First-principles data

wurtzite GaN (space group P63mc), Li on Ga's site next to Sn on Ga's site, charge -1, Cs symmetry, local vibrational mode: the 9th highest of 9, in a phonon gap by DFT (r2SCAN) → inclination to the c axis of the motion of the lithium atom in the defect 24 degrees